Computed values

Mo7CrN8 in Cm, F_N (site 5 of 6), 1 out of 16 | r²SCAN (remark: doubtful: it includes the strain energy of another functional's geometry) | energy of substitution -0.72 eV
rock salt cadmium(II) sulfide in Fm-3m, Mn_Cd, 1 out of 16 | LDA (remark: doubtful) | energy of substitution 0.63 eV